Computed values

formula & symmetry & method & result \\
\hline
monoclinic Fe-Co-Ir compound Fe$_3$Co$_2$Ir$_4$ & C2/m & r2SCAN & intraband plasma frequency 2.96 eV; square root of the mean-square Fermi velocity 2.48 ×10⁵ m/s; product of resistivity and mean free path 15.9 ×10⁻¹⁶ Ω m²; minimum plasma energy ħω_p 2.28 eV; ħω_p (max) 3.51 eV; figure of merit ρλ along the optimal transport axis 11.4 ×10⁻¹⁶ Ω m² \\
AgAt & F-43m & r²SCAN+rVV10 & pressure coefficient of the band gap dE_g/dP -34.0 meV/GPa; calculated band gap volume deformation potential 1.03 eV; calculated hydrostatic deformation potential of the lowest direct gap (dE/d ln V) 1.03 eV; hydrostatic bulk modulus 30.2 GPa \\
ZrVFe & Imma & r2SCAN & CIE L* 82; redness (a*) 0.00; CIE 1976 b* coordinate 5; chroma (C*$_{ab}$) 5 \\
rhombohedral EuCo$_2$As$_2$O$_8$ & R$\bar{3}$ & r²SCAN+U & Eu local moment 6.87 μ_B; Co local moment -2.61 μ_B \\
WMo4Al & C2/m & r2SCAN & stiffness coefficient c$_{46}$ -1.3 GPa \\
tetragonal Pr-Pd-In compound Pr$_2$Pd$_2$In & P4/mbm & r2SCAN & ρλ along the worst axis 19.8 ×10⁻¹⁶ Ω m² \\
monoclinic Ba-Sr-Ag compound BaSr$_3$Ag$_4$ & Pm & r2SCAN & ρλ along the worst axis 33.3 ×10⁻¹⁶ Ω m² \\
Tl2PbNpCl8 & P2/m & HSE06 & calculated smallest direct gap 2.37 eV \\
monoclinic V$_4$Ba$_2$Te$_3$O$_{18}$ & C2/c & r2SCAN & modulus of rigidity 22.5 GPa; modulus of elasticity 55.9 GPa; Poisson's coefficient ν 0.24; calculated density 4.62 g cm⁻³; hydrostatic bulk modulus 33.2 GPa; A^U 1.1 \\
rhombohedral cesium potassium silver arsenide (Cs$_2$KAg$_3$As$_2$) & R$\bar{3}$m & HSE06 & calculated smallest direct gap 2.22 eV; calculated energy gap including spin-orbit interaction 1.93 eV \\
tetragonal thallium mercury chloride (Tl$_4$HgCl$_6$) & P4/mnc & r²SCAN+rVV10 & E$_f$ -1.1 eV atom⁻¹ \\
rhombohedral V-Re compound V$_4$Re & R$\bar{3}$m & r2SCAN & mean net atomic charge of V from Bader analysis 0.50 e; mean net atomic charge of Re from Bader analysis -1.99 e \\
monoclinic CuHF$_3$ & P2$_1$/c & r2SCAN & volume per atom 10 Å3/atom \\
Y2Co4GaGe3 & P-4m2 & r2SCAN & Bader volume averaged over Y sites 14.9 Å3; Bader volume averaged over Co sites 14.7 Å3; Bader volume averaged over Ga sites 15.0 Å3; Bader volume averaged over Ge sites 18.2 Å3 \\
monoclinic Sb$_3$AsSe$_6$ & P2$_1$/m & r²SCAN+rVV10 & electric field gradient (EFG) V$_{zz}$ at arsenic nuclei -11.5 ×10²¹ V/m²; η of the EFG at As 0.10; As quadrupolar coupling magnitude 86.2 MHz; highest nuclear quadrupole resonance frequency of arsenic 43.2 MHz \\
Ni5CuAl2 & I4/mmm & r2SCAN & Bader volume averaged over Ni sites 13.2 Å3; Bader volume averaged over Cu sites 12.3 Å3; Bader volume averaged over Al sites 5.2 Å3 \\
cubic Fe-Co compound Fe$_9$Co$_7$ & Pm$\bar{3}$m & r2SCAN & E$_f$ -0.2 eV atom⁻¹ \\
TaV2C & Cmcm & r2SCAN & Fermi-level density of states g(E$_F$) in the presence of SOC 0.37 per eV per atom; SOC-corrected cohesive energy 6.54 eV atom⁻¹ \\
cubic Fe-Co compound Fe$_5$Co$_3$ & Im$\bar{3}$m & r2SCAN & reflectance (λ = 450 nm) 53 %; reflectance (λ = 550 nm) 51 %; reflectance (λ = 633 nm) 53 %; reflectance (λ = 650 nm) 54 % \\
monoclinic SmTlGeS$_4$ & P2$_1$/m & r²SCAN+rVV10 & E$_f$ -1.2 eV atom⁻¹ \\
cubic Sc-Ti-Ru-Ir compound ScTiRuIr & F$\bar{4}$3m & r2SCAN & n(Sc 3d) per atom summed over filled states 1.9; occupied Sc 3d band centre relative to E$_F$ -3.12 eV; n(Ti 3d) per atom summed over filled states 2.7; occupied Ti 3d band centre relative to E$_F$ -2.88 eV; n(Ru 4d) per atom summed over filled states 7.5; occupied Ru 4d band centre relative to E$_F$ -2.80 eV \\
hexagonal Ca-Ag compound CaAg$_2$ & P6/mmm & r2SCAN & intraband plasma frequency 5.95 eV; square root of the mean-square Fermi velocity 9.47 ×10⁵ m/s; product of resistivity and mean free path 13.5 ×10⁻¹⁶ Ω m²; minimum plasma energy ħω_p 5.00 eV; ħω_p (max) 6.37 eV; figure of merit ρλ along the optimal transport axis 11.9 ×10⁻¹⁶ Ω m² \\
orthorhombic SrGeS$_2$ & Pmc2$_1$ & r²SCAN + SOC & hole-band spin splitting 9 meV; energy separation of the spin-split conduction bands 9 meV; spin-splitting parameter α of the conduction band 0.15 eV Å \\
LaPO & Cmcm & r2SCAN & reflectance (λ = 450 nm) 27 %; reflectance (λ = 550 nm) 15 %; reflectance (λ = 633 nm) 38 %; reflectance (λ = 650 nm) 39 % \\